We ran RPBE on spinel LiTi2O4 (space group Fd-3m) (+0.75% biaxial strain in the (001) plane) and found that its D(E) averaged from about 0.4 eV below to about 0.4 eV above EF is 0.371 states/eV per atom, its strain energy is 0.744 meV atom⁻¹ and its ⟨σ∥⟩ (tension positive) is 1.318 GPa. We ran r²SCAN on C2GeTi3 (space group P6_3/mmc) (uniaxial [1-100] strain of -2%) and found that its D(E) averaged from about 0.4 eV below to about 0.4 eV above EF is 0.298 states/eV per atom. When LiAg3Ir2O6 (space group C2/m) (-3% uniaxial strain along [010]) is calculated with GGA-PBEsol, the D(E) averaged from about 0.4 eV below to about 0.4 eV above EF is 0.579 states/eV per atom and the largest local magnetic moment (spin contribution) is 0.000 μ_B. We ran r²SCAN on CSiSnTa (space group P3m1) and found that its D(E) averaged from about 0.4 eV below to about 0.4 eV above EF is 0.624 states/eV per atom.